| crystal | space group | system | method | remark | result |
|---|---|---|---|---|---|
| Zr at the Σ19 symmetric tilt grain boundary of bcc Mo with boundary plane (116) and tilt axis [11̄0] | - | replacing Mo at the most open boundary site, coverage of one solute atom per 0.61 nm² | r2SCAN | this method missed its lab check | segregation energy from a substitutional site in bulk Mo (negative if bound) -1.38 eV |
| amorphous Ir₄₅Ta₅₅ with one Ir atom replaced by Ge | - | site-averaged | RPBE on r2SCAN geometries | the same calculation in r2SCAN missed its lab check; a learned potential made the glass; only 2 sites gave a value; sites were chosen for an easy hop of the host's atom | activation energy of the vacancy hop relative to Ir's own (barrier difference less binding) -0.56 eV |
| cubic TaN(100), bare before modification, with each of 7.8 N per nm² replaced by 2 O | - | reaction N(surface) + O2(g) → 2 O(surface) + 1/2 N2(g), 0.77 nm² slab cell | RPBE//r2SCAN+rVV10 | not checked against measurements; a rebuilt layer, which a real surface needn't reach; r2SCAN+rVV10's magnetism here may be an artefact; the slab may be too thin; the starting surface has a lower form | mean reaction energy (from zero up to this coverage) -6.43 eV |
| clean RuAl(110) | - | ordered monolayer of the thiol C2H6S (R-SH → RS* + ½ H2, R = ethyl) | rev-vdW-DF2 | this kind of calculation missed its lab check; r2SCAN+rVV10's magnetism here may be an artefact | packing density with the lowest energy per molecule (out of 3.19, 3.99 and 5.32) 3.99 molecules/nm² |
| hydroxylated α-cristobalite SiO₂(101) with 4.9 single silanols per nm² | - | reaction O-H* + ReF6 → O-ReF5* + HF (first ligand exchange), in-plane supercell area 1.63 nm² | transition-state theory on HSE06-D3(BJ)//r2SCAN+rVV10 | r2SCAN+rVV10 missed its lab check on barriers | log10 of the rate constant of crossing the barrier in s⁻¹ (from the adsorbed state, 300 °C) 5.6; log10 of the rate constant of crossing the barrier in s⁻¹ (from the adsorbed state, 400 °C) 6.3 |
| monoclinic ZrO₂ | - | defect pair of substitutional magnesium on the zirconium site and substitutional tantalum on the zirconium site, charge -1, atom: Ta with 7 O at 1.95 to 2.26 Å, part of the defect | PBEsol ΔSCF on r2SCAN geometries | such values missed their lab check, which had only other elements; the frozen core may make Ta's shifts 10 to 20% too large | core-level Ta 4f binding-energy shift (relative to Ta on Zr's site at charge +1) -0.48 eV |
| rutile GeO₂ | P4₂/mnm | substitutional tungsten on the germanium site, charge +1, spin 1/2, about D2h symmetry, nucleus: W with 6 O at 1.92 to 1.94 Å, part of the defect and with the most spin | DD-PBE0 on HSE06 geometries | - | net spin on the atom (in its Voronoi cell) 0.749 electrons |
| cubic Mo₃Al | Pm3̄n | P trapped at a vacancy of Al, P coordinated by 12 Mo, vacancy formation energy included, P referenced to P2 gas and removed Al to elemental Al | r2SCAN | not checked against measurements | solution energy (without zero-point energy) -0.78 eV; solution energy (with zero-point energy) -0.76 eV |